DFT results

When Hf substituting for Th in ThAu in Cmcm (1 in 12) is calculated with DFT (r2SCAN), the DOS within ~0.4 eV of E_F is 0.930 states/eV per atom. When an atomically thin sheet of SnTiSe4 (tin titanium selenide) is calculated with DFT-PBE, the DOS within ~0.4 eV of E_F is 0.281 states/eV per atom. We ran DFT-PBEsol on a substitutional Ni impurity at the Al site (Ni_Al) (site 2 of 6) in TaNbMo2Al12 intermetallic in Pmmm, #47 (4.17% Ni doping) and found that its DOS within ~0.4 eV of E_F is 0.352 states/eV per atom. We ran DFT (r2SCAN) on a neutral Si interstitial in GeSiCSn in Pm (24-atom cell) and found that its DOS within ~0.4 eV of E_F is 0.203 states/eV per atom. We ran AM05 on WVC2 (tungsten vanadium carbide) in Pmm2, #25 and found that its DOS within ~0.4 eV of E_F is 0.638 states/eV per atom. When a neutral Sb monovacancy (V_Sb) in SrAg4PSb in R3m, #160 (28-atom supercell) is calculated with DFT-PBEsol, the DOS within ~0.4 eV of E_F is 0.206 states/eV per atom. When Sn3Si5 (tin silicide) in P3m1, #156 is calculated with LAK (remark: doubtful), the DOS within ~0.4 eV of E_F is 0.129 states/eV per atom. When NaPt3B (sodium platinum boride) in P6/mmm, #191 is calculated with DFT (r2SCAN), the DOS within ~0.4 eV of E_F is 0.270 states/eV per atom. When Ge6Si5C in P3m1, #156 is calculated with GFN1-xTB (tight binding), the DOS within ~0.4 eV of E_F is 0.159 states/eV per atom. When Zr substituting for Y in YRu2Si2 in I4/mmm (1 in 5) is calculated with WC, the DOS within ~0.4 eV of E_F is 0.489 states/eV per atom. When a substitutional Mo impurity at the Fe site (Mo_Fe) in AlFeCo2 intermetallic in P4/mmm, #123 (25% Mo doping) is calculated with DFT (r2SCAN), the DOS within ~0.4 eV of E_F is 0.367 states/eV per atom, the spin polarisation of the electronic states near the Fermi level is 57.24 %, the total magnetization of the cell is 17.89 μ_B and the highest spin moment of any atom is 3.018 μ_B. When Bi substituting for Si (next to 5 Si, 1 Ta and 4 W) in TaW3Si8 in Fmmm (1 in 16) is calculated with DFT-PBE, the DOS within ~0.4 eV of E_F is 0.233 states/eV per atom. We ran optB88-vdW on a neutral W monovacancy (V_W) in WMoN2 (tungsten molybdenum nitride) in P3m1, #156 (biaxial ε_∥ = +1% on (0001), 36 atoms/cell) and found that its DOS within ~0.4 eV of E_F is 0.486 states/eV per atom. When CaCuP (calcium copper phosphide) in P6_3/mmc, #194 is calculated with DFT-PBEsol, the DOS within ~0.4 eV of E_F is 0.215 states/eV per atom. We ran r2SCAN+rVV10 on a substitutional F impurity at the O site (F_O) in rutile RuO2 (1 of 16 replaced) (remark: doubtful: the average over energy may be far from the value at the Fermi level itself, and can even change the other way) and found that its DOS within ~0.4 eV of E_F is 0.556 states/eV per atom. We ran LAK on C54 TiSi2 in Fddd and found that its DOS within ~0.4 eV of E_F is 0.322 states/eV per atom. When HfMoN2 (hafnium molybdenum nitride) in P-6m2, #187 is calculated with WC, the DOS within ~0.4 eV of E_F is 0.569 states/eV per atom. When a substitutional Ti impurity at the Hf site (Ti_Hf) (next to 6 N) in Hf3TaC2N2 in R-3m, #166 (1 of 12 replaced) is calculated with DFT-PBEsol, the DOS within ~0.4 eV of E_F is 0.300 states/eV per atom. When LiSr4Mg intermetallic in I422, #97 is calculated with DFT (r2SCAN), the DOS within ~0.4 eV of E_F is 1.058 states/eV per atom. When Ir3Te2Se4 in Cm, #8 is calculated with AM05, the DOS within ~0.4 eV of E_F is 0.247 states/eV per atom. When a neutral Ti monovacancy (V_Ti) in TiNbH4 (titanium niobium hydride) in R-3m, #166 (24-atom supercell) is calculated with WC, the DOS within ~0.4 eV of E_F is 0.305 states/eV per atom. When Ge substituting for Al in B2 RuAl in Pm-3m (1 in 16) is calculated with DFT (r2SCAN), the DOS within ~0.4 eV of E_F is 0.671 states/eV per atom. We ran revTPSS on MoAlGe (molybdenum aluminum germanide) in P3_212, #153 and found that its DOS within ~0.4 eV of E_F is 0.473 states/eV per atom. We ran DFT (r2SCAN) on a substitutional Au impurity at the Cu site (Au_Cu) (8-fold site) in CaCu5-type LaCu5 in P6/mmm, #191 (10% Au doping) and found that its DOS within ~0.4 eV of E_F is 0.566 states/eV per atom. We ran DFT-PBE on Sn2GeSi in Pmm2, #25 and found that its DOS within ~0.4 eV of E_F is 0.120 states/eV per atom, its G_VRH is 30.26 GPa, its Young's modulus E in the Hill approximation is 74.83 GPa, its Voigt-Reuss-Hill Poisson ratio ν_VRH is 0.236 and its calculated Vickers hardness (empirical relation) is 4.569 GPa. We ran DFT-PBE on a neutral Fe monovacancy (V_Fe) in FeNiB2 (iron nickel boride) in Pmn2_1, #31 (32-atom supercell) and found that its DOS within ~0.4 eV of E_F is 0.437 states/eV per atom. We ran revPBE on a substitutional Zr impurity at the La site (Zr_La) in rocksalt LaAs (1 of 27 replaced) and found that its DOS within ~0.4 eV of E_F is 0.152 states/eV per atom. We ran r2SCAN+SOC on a substitutional Te impurity at the P site (Te_P) in Sn4As3P in Pm-3m, #221 (1 of 4 replaced) and found that its DOS within ~0.4 eV of E_F is 0.347 states/eV per atom. We ran r2SCAN+SOC on a neutral W monovacancy (V_W) (next to 8 Mo) in W4Mo3 intermetallic in I4/mmm, #139 (35-atom supercell) and found that its DOS within ~0.4 eV of E_F is 0.507 states/eV per atom. When HfZr2Ti2N5 (hafnium zirconium titanium nitride) in C2/m, #12 is calculated with r2SCAN+SOC, the DOS within ~0.4 eV of E_F is 0.367 states/eV per atom. When BaZrTe6 (barium zirconium telluride) in Amm2, #38 is calculated with PBE+D3(BJ), the DOS within ~0.4 eV of E_F is 0.386 states/eV per atom. When a substitutional Zn impurity at the Al site (Zn_Al) (12-fold site) in Y3Ti3Al2C2 (yttrium titanium aluminum carbide) in Cmm2, #35 (1 of 6 replaced) is calculated with DFT-PBE, the DOS within ~0.4 eV of E_F is 0.664 states/eV per atom.